DFT results

| Compound | Symmetry | Case | Functional | Remark | r2SCAN superconducting transition temperature at a doping of 0.1 holes per atom [K] | Anisotropic Tc at a doping of 0.1 holes per atom (r2SCAN) [K] | r2SCAN electron-phonon coupling constant λ at a doping of 0.1 holes per atom | r2SCAN ωln for hole doping of 0.1 per atom [meV] | expt. |
|---|---|---|---|---|---|---|---|---|---|
| AgMg2InS4 | Cmmm | carriers: holes, per-atom: 0.1 | r2SCAN | - | 3.3 | 3.7 | 0.60 | 13.8 | - |
| SiBCP | R3m | carriers: holes, per-atom: 0.1 | r2SCAN | - | 1.4 | 1.8 | 0.37 | 57.3 | - |
| zinc blende GeSi | - | carriers: holes, per-atom: 0.1 | r2SCAN | - | 0.2 | 0.2 | 0.33 | 24.8 | - |
| SrP | P-62m | carriers: holes, per-atom: 0.1 | r2SCAN | - | 0.0 | 0.0 | 0.28 | 14.6 | - |
| Ca3Mg6Ge2Si3 | P63/m | carriers: holes, per-atom: 0.1 | r2SCAN | - | 8.7 | 9.6 | 0.91 | 12.9 | - |
| rock salt barium telluride | Fm-3m | carriers: holes, per-atom: 0.1 | r2SCAN | - | 0.0 | 0.0 | 0.14 | 7.1 | - |
| bismuth sulfide | R-3m | carriers: holes, per-atom: 0.1 | r2SCAN | - | 5.5 | 6.0 | 0.77 | 11.4 | - |
| molybdenum diselenide | P6_3/mmc | carriers: holes, per-atom: 0.1 | r2SCAN | - | 4.2 | 5.6 | 0.60 | 17.3 | - |
| HgTe2 | P-42_1m | carriers: holes, per-atom: 0.1 | r2SCAN | - | 1.0 | 1.0 | 0.59 | 4.6 | - |
| Li2BiSbSe4 | P2/m | carriers: holes, per-atom: 0.1 | r2SCAN | - | 12.2 | 12.6 | 1.81 | 6.9 | - |
| Sr3Mg6Si5 | P63/m | carriers: holes, per-atom: 0.1 | r2SCAN | - | 9.8 | 10.2 | 1.34 | 8.0 | - |
| YInTe2 | R-3m | carriers: holes, per-atom: 0.1 | r2SCAN | - | 1.5 | 1.6 | 0.61 | 6.1 | - |
| CdHgP4 | Pc | carriers: holes, per-atom: 0.1 | r2SCAN | - | 16.5 | 17.4 | 1.41 | 11.7 | - |
| α-germanium telluride | R3m | carriers: holes, per-atom: 0.1 | r2SCAN | - | 1.6 | 1.8 | 0.57 | 8.0 | superconducting temperature = 0.3 K (1.5e+21 carriers per cm³) |
| MoTe2 | P63/mmc | carriers: holes, per-atom: 0.1 | r2SCAN | - | 11.2 | 12.6 | 1.57 | 7.5 | MoTe2 (Td, Pmn21): superconducting temperature = 0.12 K (bulk) |
| SrLi2S2 | Pnma | carriers: holes, per-atom: 0.1 | r2SCAN | - | 0.2 | 0.2 | 0.33 | 16.9 | - |
| AlCuSi2P4 | I-4 | carriers: holes, per-atom: 0.1 | r2SCAN | - | 1.7 | 1.8 | 0.47 | 19.6 | - |
| cinnabar-type mercury selenide | - | carriers: holes, per-atom: 0.1 | r2SCAN | - | 0.0 | 0.0 | 0.31 | 5.9 | - |
| wurtsalt ZrZnN2 | - | carriers: holes, per-atom: 0.1 | r2SCAN | - | 0.2 | 0.2 | 0.31 | 26.8 | - |
| HfZnCu2Te4 | P-42m | carriers: holes, per-atom: 0.1 | r2SCAN | - | 0.3 | 0.4 | 0.40 | 8.5 | - |
| SnSm3LiS7 | P6_3 | carriers: holes, per-atom: 0.1 | r2SCAN | - | 1.2 | 1.2 | 0.47 | 12.9 | - |
| ScMg2AgSe4 | Cmmm | carriers: holes, per-atom: 0.1 | r2SCAN | - | 3.1 | 3.2 | 0.67 | 9.4 | - |
| SnGeTeSe | R3m | carriers: holes, per-atom: 0.1 | r2SCAN | - | 2.0 | 2.1 | 0.60 | 8.4 | - |
| CdHgGeS4 | I-4 | carriers: holes, per-atom: 0.1 | r2SCAN | - | 0.7 | 0.8 | 0.46 | 9.4 | - |
| SnSe | Cmc21 | carriers: holes, per-atom: 0.1 | r2SCAN | the doped crystal may be unstable | 5.1 | 5.1 | 1.06 | 5.6 | - |
| B1 scandium nitride | - | carriers: holes, per-atom: 0.1 | r2SCAN | - | 0.0 | 0.0 | 0.20 | 46.9 | - |
| CdZnAs4 | F222 | carriers: holes, per-atom: 0.1 | r2SCAN | - | 12.7 | 12.8 | 1.41 | 9.3 | - |
| Re3Mo3NaTe6Se2 | R3 | carriers: holes, per-atom: 0.1 | r2SCAN | - | 26.9 | 25.6 | 2.44 | 10.9 | - |
| AgKTe | P6_3/mmc | carriers: holes, per-atom: 0.1 | r2SCAN | - | 0.0 | 0.0 | 0.17 | 9.1 | - |
| LaHS | P-6m2 | carriers: holes, per-atom: 0.1 | r2SCAN | - | 23.4 | 25.7 | 1.47 | 16.9 | - |
| CuAsS2 | Pnma | carriers: holes, per-atom: 0.1 | r2SCAN | - | 0.2 | 0.2 | 0.34 | 12.6 | - |
| Zr2ThN4 | Fd-3m | carriers: holes, per-atom: 0.1 | r2SCAN | - | 0.5 | 0.5 | 0.35 | 30.4 | - |